Calculated properties

| Compound | Case | Theory | Remark | Result |
|---|---|---|---|---|
| the reaction cyclo[CCCH(O)CHCH]* → cyclo[CCCCH(O)CH]* + H* on Ru(10-15) | - | harmonic transition-state theory on rev-vdW-DF2 | this method missed its lab check on barriers | log₁₀ of the forward rate constant k<sub>f</sub> (s⁻¹) at 200 °C 6.8; log₁₀ of the forward rate constant k<sub>f</sub> (s⁻¹) at 300 °C 7.9; log₁₀ of the forward rate constant k<sub>f</sub> (s⁻¹) at 400 °C 8.8; log₁₀(k_−1/s⁻¹), reverse step, per site with θ = 1 for each reacting adsorbate, T = 300 °C 7.0 |
| elementary step MoO(OH)* + * → MoO* + OH* on Mo(321) | - | harmonic transition-state theory on optB88-vdW//rev-vdW-DF2 | the same calculation in rev-vdW-DF2 missed its lab check on barriers | log₁₀ of the forward rate constant k<sub>f</sub> (s⁻¹) at 200 °C 7.0; log₁₀ of the forward rate constant k<sub>f</sub> (s⁻¹) at 300 °C 8.0; log₁₀ of the forward rate constant k<sub>f</sub> (s⁻¹) at 400 °C 8.7; log₁₀(k_−1/s⁻¹), reverse step, per site with θ = 1 for each reacting adsorbate, T = 300 °C 3.6 |
| reaction Rh(C2H4)2(acac)* → Rh(CH3C(O)CHC(CH2)O)(C2H4)2* + H* on Rh(111) | acac: acetylacetonate | harmonic transition-state theory on r2SCAN+rVV10//rev-vdW-DF2 | the same calculation in rev-vdW-DF2 missed its lab check on barriers; it probably has a faster way to split; the slab's lower magnetic state isn't used | log₁₀ of the forward rate constant k<sub>f</sub> (s⁻¹) at 200 °C 10.1; log₁₀ of the forward rate constant k<sub>f</sub> (s⁻¹) at 300 °C 10.6; log₁₀ of the forward rate constant k<sub>f</sub> (s⁻¹) at 400 °C 10.9; log₁₀(k_−1/s⁻¹), reverse step, per site with θ = 1 for each reacting adsorbate, T = 300 °C 5.0; log10 of the reaction probability per gas-surface collision at 300 °C 0.0 |
| surface step Ir(CH<sub>2</sub>CHCH<sub>2</sub>)<sub>2</sub>* + O* → Ir(CH<sub>2</sub>CHCH<sub>2</sub>)(CH<sub>2</sub>CCH<sub>2</sub>)* + OH* on the (111) face of iridium | - | harmonic transition-state theory on optB88-vdW//rev-vdW-DF2 | the same calculation in rev-vdW-DF2 missed its lab check on barriers; the barrier may be far too high, as the path may not begin at the reactant's lowest pose | log10 of the forward reaction rate per site in s⁻¹ at unit coverages and 200 °C -1.7; log10 of the forward reaction rate per site in s⁻¹ at unit coverages and 300 °C 0.9; log10 of the forward reaction rate per site in s⁻¹ at unit coverages and 400 °C 2.8; log₁₀(k_−1/s⁻¹), reverse step, per site with θ = 1 for each reacting adsorbate, T = 300 °C 0.9 |